Calculated properties

crystal & symmetry & functional & result \\
\hline
Al$_{12}$Mg$_{16}$P & R3m & r²SCAN & principal EFG component V$_{zz}$ at the P site -6.52 ×10²¹ V/m²; (V$_{xx}$ − V$_{yy}$)/V$_{zz}$ at the P site 0.00 \\
Bi$_{2}$Te$_{3}$ & P$\bar{3}$m1 & r2SCAN+rVV10 & elastic constant C$_{11}$ 61.0 GPa; elastic constant C$_{12}$ 20.8 GPa; elastic constant C$_{13}$ 15.9 GPa; elastic constant C$_{33}$ 36.8 GPa; elastic constant C$_{44}$ 10.1 GPa; elastic constant C$_{14}$ -1.1 GPa \\